Simulation summary

| compound | symmetry | case | method | remark | result | lab value |
|---|---|---|---|---|---|---|
| Sr2CoTaO6 | Fm-3m | substitutional iridium on the cobalt site, 1 of 4 replaced | r2SCAN+rVV10 | - | net magnetic moment of the simulation cell (spin only) 12 Bohr magnetons; largest on-site spin moment 3.019 Bohr magnetons | - |
| MgZnO2 | I-42d | substitutional lithium on the zinc site, doped with 25% lithium and biaxially strained by +0.75% in the (001) plane | HSE | - | calculated largest gap near EF 3.381 eV; calculated electronic gap between occupied and empty levels 0.000 eV; net magnetic moment of the simulation cell (spin only) 1 Bohr magnetons; largest on-site spin moment 0.229 Bohr magnetons | Mg0.5Zn0.5O (alloy): band gap 4.5 eV (film) |
| TaSe2 | - | neutral Ta-on-Se antisite in a sheet, 36-atom cell | r²SCAN | - | thickness t measured between outermost atomic centres 3.817 angstrom; average outward relaxation of the first-neighbor shell around the defect -0.039 angstrom; largest host-atom relaxation distance 0.270 angstrom | - |
| Sb2Te3 | - | substitutional sulfur on the tellurium site (3-fold site) in a sheet, 1 of 36 replaced | GGA-PBEsol | - | E_vac − E_VBM 4.99 eV | - |
| Ti2GaN MAX phase | - | - | optB88-vdW | - | DOS near EF (about ±0.4 eV) 0.437 states/eV per atom | - |
| CsF2 | I4/mmm | (001) surface, 7.1 Å film | GGA-PBEsol | - | E_vac − EF 7.04 eV | - |
| CoNi3Al4 | P4/mmm | substitutional gold on the cobalt site, 1 of 8 replaced | mBEEF | doubtful: it includes the strain energy of another functional's geometry | substitutional energy 0.79 eV | - |
| La3Fe2B2N3 | I4/mmm | (100) surface, slab thickness = 5.5 Å | r²SCAN | - | calculated Eg 0.00 eV | - |
| Mg2Pb5S5Se2 | Cm | neutral sulfur vacancy (site 3 of 5), supercell of 42 atoms | r2SCAN+rVV10 | - | calculated largest gap near EF 0.342 eV; calculated electronic gap between occupied and empty levels 0.342 eV | - |
| Rb5Au3O2 | Pbam | (100) surface, 7.3 Å film | r²SCAN | - | E_vac − E_CBM 1.61 eV | - |
| CrIrCo2 | Cmcm | (001) surface, slab thickness = 4.0 Å | GGA-PBEsol | doubtful | E_vac − EF 5.18 eV | - |
| Y2PtNiC | P4/mmm | substitutional palladium on the nickel site, 1 of 6 replaced | MACE-MPA-0 (machine-learned potential) | - | substitutional energy 0.63 eV | - |
| VNi6Ge6 | P6/mmm | - | r2SCAN+rVV10 | doubtful: it includes the strain energy of another functional's geometry | ΔHf -0.24 eV/atom | - |
| Ag3TeS3 | P21/m | (001) surface, slab thickness = 8.1 Å | MS-B86bl | - | E_surf 0.17 J m-2 | - |
| NaCl-type ThN | - | (001) surface, slab thickness = 7.7 Å | r²SCAN | - | E_vac − EF 2.21 eV | ThN (Fm-3m): work function 3.1 eV |
| Co3Si | - | film, in (100) orientation,, thickness: approx. 8 Å | PBEsol+DMFT | - | calculated Eg 0.00 eV | - |
| Zr4PtCu | I422 | - | GGA-PBEsol | - | B0 136 GPa | - |
| RbMgAgTe2 | I-4m2 | (100) surface, slab thickness = 11.2 Å | SOGGA | - | calculated Eg (direct) 0.838 eV | - |
| Pd3As2 | Ibam | (010) surface, slab thickness = 5.1 Å | GGA-PBEsol | - | DOS near EF (about ±0.2 eV) 0.584 states/eV per atom | - |
| Cd3ZnS3Se | Cm | - | GGA-PBEsol | - | B0 61 GPa | - |
| TaSnS3Se | P3m1 | neutral sulfur vacancy (site 1 of 3), supercell of 24 atoms | HSE06+D3(BJ) | - | DOS near EF (about ±0.4 eV) 0.124 states/eV per atom | - |
| TiN3Cl3 | P-1 | substitutional oxygen on the chlorine site (site 3 of 3), doped with 8.33% oxygen | LDA | - | net magnetic moment of the simulation cell (spin only) 1 Bohr magnetons; largest on-site spin moment 0.391 Bohr magnetons | - |
| Cd6S5Te | C2 | (100) surface, 6.3 Å film | WC | - | E_vac − E_CBM 3.79 eV | - |
| Zr6CO2 | P-31m | - | GGA-PBEsol | - | elastic constant C33 288.3 GPa; elastic constant C44 59.80 GPa; νH 0.320; speed of sound (longitudinal, polycrystalline) 6.176 km s⁻¹; aggregate shear-wave velocity VS 3.175 km s⁻¹; elastic Debye temperature θD 421.9 K | - |